| compound | symmetry | case | method | remark | quadrupole coupling eQVzz/h of ²⁷Al [MHz] | net spin on the atom (in its Voronoi cell) [electrons] |
|---|---|---|---|---|---|---|
| α-aluminum oxide | #167 | Si-for-Al substitution paired with a Si-for-Al substitution, charge +1, spin 1/2, about C1 symmetry, nucleus: Al with 6 O at 1.84 to 1.98 Å, 3.36 Å from the atom with the most spin | PBEsol on HSE06 geometries | this charge is never the stable one | 2.67 | 0.006 |
| wurtzite aluminum nitride | - | Li-for-Al substitution paired with a Ca-for-Al substitution, charge -2, spin 1/2, about Cs symmetry, nucleus: Al with 4 N at 1.88 to 1.91 Å, 3.21 Å from the atom with the most spin | DD-PBE0 on HSE06 geometries | - | 2.50 | -0.001 |